| compound | symmetry | case | functional | remark | result |
|---|---|---|---|---|---|
| initially bare α-quartz SiO2(0001), closed by siloxane bridges, after replacing 2.8 O per nm² by S | - | reaction O(surface) + H2S(g) → S(surface) + H2O(g), surface area of 1.44 nm² per cell | RPBE//r²SCAN+rVV10 | not checked against measurements | mean energy change of the reaction on going from zero to this coverage 1.14 eV; average reaction energy from 1.4 per nm² to this coverage 0.65 eV |
| thermal ALD of TiN on N/Ti-terminated TiN(100) from Ti(N(CH3)2)2Cl2, then (CH3)3CNH2 | - | doses: 10 Pa for 2 s then 100 Pa for 10 s, with 5 s purges | a mean-field microkinetic model on r²SCAN+rVV10//rev-vdW-DF2 (worse than guessing on published processes) | this model missed its lab check; the model lacks some of a nitride's states, so a lack of growth may be false; growth from the precursor alone may be false; the model has no sink for the precursor's carbon, so any that stays limits growth; no growth of TiN, with solid C favoured; that may be false, as this functional puts deposition too far uphill | net number of N atoms deposited per unit area per cycle at 300 °C 0.00 atoms/nm²; net number of Ti atoms deposited per unit area per cycle at 300 °C 0.00 atoms/nm²; net number of N atoms deposited per unit area per cycle at 400 °C 0.055 atoms/nm²; net number of Ti atoms deposited per unit area per cycle at 400 °C 0.058 atoms/nm² |
| bare w-ZnO(10-10) | - | F atom (in F5W; bonded to W, and to Zn of the surface) of the adsorbed product of the step WF6 → WF5* + F*, adsorbate coverage of 0.75 per nm² | HSE06 ΔSCF on r²SCAN+rVV10 geometries | not checked against measurements; the product may have lower forms; less sure, as electrons probably drifted into a level that the hole pulls down | ΔBE(F 1s) vs. F bonded to W in WF6(g) -2.17 eV |
| the reaction Si3H8* → SiH3SiH2SiH2* + H* on Si-terminated C54-TiSi2(111) precovered with 5.9 I per nm² | - | 1.36 nm² cell | harmonic transition-state theory on RPBE//rev-vdW-DF2 | the layer has a lower arrangement that the search missed; the layer rearranges into a higher form than its reference, and a lower one may exist; any barrier to entering the layer is left out | log10 γ (reaction probability per gas-phase collision with the surface, no blocking by the layer, 300 °C) -19.0 |
| selenium-substituted monoclinic ZrO2, space group P21/c, with Se on 3.12% of anion sites | - | variable-cell relaxation to zero stress, Zr32O62Se2 supercell | r2SCAN meta-GGA | not checked against measurements | energy difference from the polar Pca2_1 phase, E − E(Pca2_1) -59.3 meV per formula unit |
| Al3Ni2 | P-3m1, trigonal | Sc in solid solution, Δμi ≤ 0 and vacancy E_f ≥ 0 as the only bounds on the rich limits, no limits from other compounds | r2SCAN meta-GGA | this method missed its lab check; may not be converged with the cell's size; this route is in doubt | Ni-rich equilibrium activation enthalpy of diffusion via V_Ni, with its most stable site as the zero of energy 6.74 eV; activation energy for Ni-vacancy-mediated diffusion at equilibrium under Al-rich conditions, referenced to the most stable site 2.48 eV |
| bare β-Si3N4 (0001) surface | - | Si atom (bonded to 3 C and N; Si-C 1.85 to 1.89 Å, Si-N 1.89 Å) of intact adsorbed SiMe3(NHSiMe3), adsorbate coverage of 0.67 per nm² | r²SCAN+rVV10 | the surface is metastable, as it has a lower form; at best metastable, as a reacted form is lower | height z (z = 0 at the top heavy atom of the adsorbate-free surface) 2.6 Å |
| the aqueous equilibrium [Cu(H2O)6]²⁺ + C6H12NO4⁻ ⇌ [Cu(C6H12NO4)(H2O)2]⁺ + 4 H2O | - | ligand, in any protonation state: bicinate | LC-ωPBE-D3(BJ)/SMD//B3LYP-D4 with no outer waters | the same calculation in ωB97M-V/SMD missed its lab check; the method's mean absolute error on like measurements is 10.4 log units | log10 of the complex formation constant at 25 °C 25.9 |
| the reaction Ru(cymene)(tmm)* → Ru(cymene)* + tmm* on Ru(0001) precovered with 1.9 tmm per nm² | - | 1.59 nm² cell, cymene: p-cymene, tmm: trimethylenemethane | harmonic transition-state theory on RPBE//rev-vdW-DF2 | only an estimate, as no saddle converged; may be too fast, as any rise to the separated fragments isn't counted | log10 γ (reaction probability per gas-phase collision with the surface, no blocking by the layer, 300 °C) -38.2 |
| Pd2Si | P-62m, hexagonal | Cl_i diffusion, fastest direction, approximately isotropic, Cl kicking Pd out of its site | RPBE + harmonic transition-state theory on rescaled r²SCAN geometries and vibrations | not checked against measurements; the whole cell distorts at a saddle, so it may depend much on the cell's size; the small cell strains the saddle, raising its energy; the barrier within one plane is at rougher settings; one hop wasn't confirmed by a DFT saddle, so a barrier may be higher; a lower path may have been missed | common logarithm of the diffusion constant in m² s⁻¹ at 100 °C -32.0; common logarithm of the diffusion constant in m² s⁻¹ at 400 °C -20.6; common logarithm of the diffusion constant in m² s⁻¹ at 800 °C -15.1; activation energy for diffusion from the Arrhenius slope at 400 °C 1.98 eV; log10 of the diffusion pre-exponential factor D0 (m²/s) at 400 °C -5.8 |
| Ge4SSe3 | P-1, triclinic | substitutional In impurity at the Ge site (In_Ge), ordered alloy, Wyckoff site 2i with 1 S and 2 Se neighbors at an average distance of 2.53 Å, chemical potentials of the pure elements | rev-vdW-DF2 with HSE06 band edges | not checked against measurements | formation energy with the Fermi level at midgap -0.15 eV; preferred defect charge q with the electron chemical potential at mid-gap -1 e |
| first saddle point along the reaction coordinate for Si–O cleavage by OH⁻ in water (SiO2 modeled as a Si(OH)F2-OSiH3 cluster) | - | no further explicit waters, etchant at 1 mol/L, associative path; at this point: Si-O forms and H transfer | B3LYP-D4/C-PCM | - | d(Si–O) for the bond to the leaving group 1.617 Å; imaginary frequency (absolute value) 258 cm^-1; Si···O distance for the bond being formed 2.508 Å; ∠(forming bond, bond to LG) 83 deg |
| the reactant complex of the gas-phase protolysis Al(C2H5)(OH)2 + H2O → Al(OH)3 + C2H6 | - | singlet | ωB97X-D3(BJ) | - | aluminum–carbon distance for the bond that the reaction cleaves 1.96 Å; Mayer bond order (MBO) of the Al–C bond cleaved during the reaction 1.01; hydrogen–oxygen distance for the bond that the reaction cleaves 0.97 Å; Mayer bond order (MBO) of the H–O bond cleaved during the reaction 0.94; Al–O distance (bond formed in the reaction) 1.99 Å; MBO of the Al–O bond that forms in the reaction 0.51 |
| interstitial Co in amorphous AlN | - | EF = Eg/2 above the VBM | HSE06 on r²SCAN geometries | not checked against measurements; a learned potential made the glass | energetically favoured charge state 1 e |
| baddeleyite (O2Zr) | - | complex of a substitutional Ta impurity at the Zr site and a substitutional Mg impurity at the Zr site (Ta_Zr–Mg_Zr), defect charge 0, electron spin 1/2, point symmetry ~C1 | r²SCAN on HSE06 geometries | this charge is never the stable one | total spin-up minus spin-down population of the Mg atoms 0.00 electrons; total spin-up minus spin-down population of the O atoms 1.04 electrons; total spin-up minus spin-down population of the Ta atoms 0.00 electrons; total spin-up minus spin-down population of the Zr atoms -0.03 electrons |
| Rh(CH2CHCH2)(CO) adsorbed on a MnP-type RhSi(011) slab (axes b < a < c), Si-terminated and precovered with 6.3 Cl per nm² | - | in-plane cell area 1.58 nm² | RPBE//rev-vdW-DF2 | the same calculation in rev-vdW-DF2 missed its lab check on clean surfaces | energy of formation from Rh(s), CH4(g), H2O(g) and H2(g) 5.59 eV |